Q: What does r²SCAN shifted to the HSE06 gap give for monoclinic KV3O8 [P21/m, #11]?
A: The direct optical absorption onset E_onset at 1 μm⁻¹ is 3.62 eV, the calculated absorption edge offset above E_g is 0.16 eV, the direct optical absorption onset E_onset at 10 μm⁻¹ is 3.68 eV, the optical absorption coefficient for vertical transitions at a wavelength of 589 nm is 0.00 per μm and the theoretical maximum power conversion efficiency of a 0.5 μm thick solar cell from direct absorption is 0.8 %.

Q: What does r²SCAN shifted to the HSE06 gap give for monoclinic BaTi(AsO4)2 [C2/m, #12]?
A: The direct optical absorption onset E_onset at 1 μm⁻¹ is 4.81 eV, the calculated absorption edge offset above E_g is 0.46 eV, the direct optical absorption onset E_onset at 10 μm⁻¹ is 5.11 eV, the optical absorption coefficient for vertical transitions at a wavelength of 589 nm is 0.00 per μm and the theoretical maximum power conversion efficiency of a 0.5 μm thick solar cell from direct absorption is 0.0 %.

Task: estimate the r²SCAN+rVV10 shifted to the HSE06 gap result for C13H17ClN4O [P-1].
Answer: direct optical absorption onset E_onset at 1 μm⁻¹ 3.55 eV, calculated absorption edge offset above E_g 0.02 eV, direct optical absorption onset E_onset at 10 μm⁻¹ 3.58 eV, optical absorption coefficient for vertical transitions at a wavelength of 589 nm 0.00 per μm and theoretical maximum power conversion efficiency of a 0.5 μm thick solar cell from direct absorption 0.9 %

Q: What does r²SCAN+rVV10 shifted to the HSE06 gap give for monoclinic Cs3La2BiSe6 [C2/m, #12]?
A: The direct optical absorption onset E_onset at 1 μm⁻¹ is 3.36 eV, the calculated absorption edge offset above E_g is 0.26 eV, the direct optical absorption onset E_onset at 10 μm⁻¹ is 3.50 eV, the optical absorption coefficient for vertical transitions at a wavelength of 589 nm is 0.00 per μm and the theoretical maximum power conversion efficiency of a 0.5 μm thick solar cell from direct absorption is 1.8 %.